DFT results

According to r2SCAN+rVV10, a (1 0 -1)-oriented surface of Ba2SiTe4 [P2_1/m, no. 11] has an ionization energy of 4.2 eV.

At the hybrid DFT (HSE06) level, Be2GaPN4 [Pmn2_1, no. 31] shows a calculated minimum direct band gap of 6.36 eV and a calculated electronic band gap Eg with SOC included of 6.19 eV.